## CaAu3Zn3 (space group P63/m), (0001) surface, 4.2 Å film
DFT-r2SCAN results
remark: doubtful
work function: 3.58 eV